Compound & Space group & System & Functional & Remark & Result \\
\hline
InHf$_4$MgN$_2$ & P$\bar{6}$m2, #187 & - & rVV10 & - & formation enthalpy -0.92 eV per atom \\
Cd$_2$GaAlZn$_4$Ba$_2$ & Amm2, #38 & - & r²SCAN & - & formation enthalpy -0.27 eV per atom \\
Pd$_5$Mg & Cmmm, #65 & - & AM05 & - & formation enthalpy -0.32 eV per atom \\
PbGa$_2$MgN$_4$ & Pmm2, #25 & - & GGA-PBEsol & - & atomic volume 13.2 A^3/atom \\
Ti$_3$C$_2$P & P6$_3$/mmc, #194 & - & HSE & - & formation enthalpy -1.13 eV per atom \\
Ag$_3$As & Pmmn, #59 & - & rSCAN & - & computed bandgap energy 0.00 eV \\
WPtSrO$_6$ & P312, #149 & - & r²SCAN & - & density 7.343 g/cm3; mean distance to the closest neighbouring atom 2.003 angstrom; unit-cell edge length a 5.254 angstrom; lattice constant c 5.322 angstrom; mean Sr-site bond distance (CN = 6) 2.531 angstrom \\
PdMnTiHf & P4mm, #99 & - & MACE-MPA-0 (machine-learned potential) & - & elastic constant C$_{44}$ 47.88 GPa; Poisson's ratio (Voigt–Reuss–Hill average) 0.354; longitudinal sound velocity v$_l$ (polycrystalline) 4.058 km s⁻¹; polycrystalline transverse sound velocity 1.932 km s⁻¹; θ$_D$ from elastic constants 258.4 K \\
Ti$_2$ZrSe$_6$ & R$\bar{3}$, #148 & - & r²SCAN+D3(BJ) & - & density 5.283 g/cm3; mean distance to the closest neighbouring atom 2.573 angstrom; unit-cell edge length a 6.283 angstrom; lattice constant c 18.23 angstrom; mean Zr-site bond distance (CN = 6) 2.663 angstrom \\
ZnCdS$_2$ & R3m, #160 & [0001] axis strained uniaxially by -2.4% & Stillinger-Weber (force field) & - & atomic volume 21.9 A^3/atom \\
ordered Cs$_{0.25}$Rb$_{0.5}$K$_{0.25}$H & P4/mmm & -4.5% biaxial strain parallel to (001) & r²SCAN & without LO-TO splitting & highest phonon wavenumber at q = 0 (without LO–TO splitting) 762 cm^-1 \\
AuBa$_2$P & Fm$\bar{3}$m, #225 & - & WC & - & harmonic mean of the directional hole effective masses 0.244 m_e \\
PtZrSSe$_3$ & Pm, #6 & - & r²SCAN & - & computed minimum direct energy gap 0.707 eV \\
AuRb$_2$I & P4/mmm, #123 & - & GGA-PBEsol & - & K$_0$ 14 GPa \\
PbInScBr$_6$ & P312, #149 & - & GGA-PBEsol & - & K$_0$ 16 GPa \\
ScGaN2 & R-3m & - & M05-2X & - & computed minimum direct energy gap 7.496 eV \\
SrCaF4 & I41/amd & - & GGA-PBEsol & - & formation enthalpy -3.94 eV per atom \\
ZnSnBaSb$_2$ & Cmc2$_1$, #36 & pressurized to 2 GPa & HSE & - & density of states N(E) averaged over approximately E$_F$ ± 0.2 eV 0.096 states/eV per atom \\
Pd$_2$CaP$_2$ & P4/mmm, #123 & - & HSE03+SOC & - & atomic volume 16.9 A^3/atom \\
ZnCd$_2$CaTe$_4$ & R3m, #160 & - & BEEF-vdW & - & harmonic mean of the directional hole effective masses 0.392 m_e \\
SnSrBaO$_4$ & Cmcm, #63 & - & r²SCAN & - & formation enthalpy -2.61 eV per atom \\
MgSr$_2$Sb$_2$ & Cmc2$_1$, #36 & [001] axis strained uniaxially by -2.4% & GGA-PBEsol & without LO-TO splitting & highest phonon wavenumber at q = 0 (without LO–TO splitting) 252 cm^-1 \\
AgAu & Fd$\bar{3}$m, #227 & - & r²SCAN & - & resistivity ρ at 300 K 3.1 micro-ohm cm \\
HfVI6 & C2/m & +0.75% biaxial strain in the (0001) plane & HSE06+D3(BJ) & - & magnetic moment 0.00 μB/atom \\